First-principles data

Compound  Symmetry  Case  Functional  Remark  Result
orthorhombic BeZn7Te8  Amm2, No. 38  -  DFT-HSE06  -  calculated largest energy gap near the Fermi level 2.409 eV; calculated electronic gap between occupied and empty levels 2.409 eV
(100) tetragonal BaZn2AlGe surface  I4mm, No. 107  d_slab = 13.3 Å  DFT-PBEsol  -  surface energy γ 0.87 J/m²
Cs2SbSnH  P-1  neutral Cs vacancy (15-fold site), 30-atom cell  DFT-HSE06  -  calculated largest energy gap near the Fermi level 0.783 eV; calculated electronic gap between occupied and empty levels 0.000 eV
tetragonal Ba3Cu2O6  I4/mmm, No. 139  -  DFT-r2SCAN  -  near-Fermi-level density of states (DOS, window half-width ≈ 0.4 eV) 0.623 states/eV per atom
K2HOBr  P21/m  (010) surface, 8.4 Å film  DFT-r2SCAN  -  calculated energy gap 4.13 eV
(11-20) rhombohedral BaTiF6 surface  R-3m, No. 166  d_slab = 11.1 Å  PET-MAD-S 1.6 (machine-learned potential)  -  surface energy γ 0.29 J/m²
monoclinic VSnSSe3  Pm, No. 6  2D slab, 2-layer stack  r2SCAN+D3(BJ)  doubtful: the cells may differ in a second way, such as a distortion that only some of them made, so their differences needn't come from the stated change  energy of cleavage 0.36 J/m²
tetragonal La2Pd3RuGe4  P-4m2, No. 115  V_La^0 center, 30-atom simulation cell, with respect to the elemental phases  DFT (LDA)  doubtful: it includes the strain energy of another functional's geometry  defect formation enthalpy ΔHf 4.60 eV
(010) orthorhombic LaPTe surface  Pnma, No. 62  d_slab = 4.0 Å  DFT-r2SCAN  -  electron affinity (EA) 4.52 eV
tetragonal Ti4Pd5Zn  P4/mmm, No. 123  -  DFT-r2SCAN  -  near-Fermi-level density of states (DOS, window half-width ≈ 0.4 eV) 0.978 states/eV per atom
monoclinic Lu2Ge2O7  C2/m, No. 12  -  DFT (LDA)  doubtful: it includes the strain energy of another functional's geometry  enthalpy of formation -2.86 eV atom⁻¹
(11-20) trigonal InGaTe surface  P3m1, No. 156  d_slab = 4.2 Å  TM  doubtful: it includes the strain energy of another functional's geometry  surface energy γ 0.41 J/m²
Ra2CaWO6  Fm-3m  -  DFT-PBEsol  -  bulk modulus B0 121 GPa
IrRhNi2Al4  R-3m  -  DFT-HSE06  doubtful: it includes the strain energy of another functional's geometry  enthalpy of formation -0.93 eV atom⁻¹
Ti4CoCu3  P4mm  -  r2SCAN+SOC  -  near-Fermi-level density of states (DOS, window half-width ≈ 0.4 eV) 0.854 states/eV per atom
tetragonal Sc2AgGa  P4/mmm, No. 123  Ag_Ga^0 center, 32-site supercell  DFT-PBEsol  -  near-Fermi-level density of states (DOS, window half-width ≈ 0.4 eV) 0.813 states/eV per atom
(001) orthorhombic TlO4Br surface  Pnma, No. 62  d_slab = 7.6 Å  DFT (LDA)  -  surface energy γ 0.23 J/m²
tetragonal TiRuAgAl  I-4m2, No. 119  Ag_Ti^0 center, 36-site supercell  MVS  -  near-Fermi-level density of states (DOS, window half-width ≈ 0.4 eV) 0.477 states/eV per atom
hexagonal Mg3RhIn3  P6_3/mmc, No. 194  -  DFT-PBEsol  -  near-Fermi-level density of states (DOS, window half-width ≈ 0.4 eV) 0.378 states/eV per atom
HfPtSi  Pnma  Sc substituting for Hf, 1 in 8  PET-OMAD-S+D3(BJ) (machine-learned potential)  -  substitutional energy -0.25 eV
hexagonal V2RhC  P6_3/mmc, No. 194  Vac_V^0 center, 32-atom simulation cell, with respect to the elemental phases  DFT-HSE06  doubtful: it includes the strain energy of another functional's geometry  defect formation enthalpy ΔHf 4.22 eV
(010) orthorhombic Sc2Se3 surface  Fddd, No. 70  d_slab = 5.4 Å  DFT-PBEsol  -  IP 5.53 eV
K2Li2RhO4  C2/m  -  DFT-r2SCAN  -  maximum spin magnetic moment on a single atom 0.563 μB
Na2MnTeO6  R3  N substituting for O (3-fold site), 1 in 24  DFT-PBEsol  -  total magnetic moment per cell 11 μB; maximum spin magnetic moment on a single atom 2.493 μB